{"compound": "Nb₂STeSe₂", "system": "ultrathin sheet", "method": "optB86b-vdW", "remark": "doubtful: it includes the strain energy of another functional's geometry", "mixing enthalpy ΔH_mix with respect to Nb₂SSe₃ and Nb₂STe₃ in the same 2D structure [meV atom⁻¹]": -3.747}